We ran vdW-DF3-opt1 on MgAg<sub>2</sub>GeSe<sub>4</sub> [I-4] (+1.6% uniaxial strain along [100]) and found that its mean atomic volume is 25 A^3/atom.
We ran DFT (PBEsol) on RbAlIn<sub>2</sub>I<sub>6</sub> [R3] and found that its mean atomic volume is 43 A^3/atom.